{"formula": "Mn₂VPO₇", "sg": "Cm", "xc": "WC", "remark": "doubtful: it includes the strain energy of another functional's geometry", "Mn₂V₂O₇–Mn₂P₂O₇ mixing energy (C2/m endmembers as reference) [meV per atom]": -20.14}